Computed values

| formula | space group | case | theory | defect formation enthalpy ΔHf [eV] |
|---|---|---|---|---|
| RhPtPdSn | Pmmm | neutral V(Pt) center, supercell size: 32 atoms, reference: pure elements | r2SCAN | 1.29 |
| K₂NbRuO₆ | Fm-3m | neutral V(Ru) center, supercell size: 40 atoms, reference: pure elements | r2SCAN | 9.64 |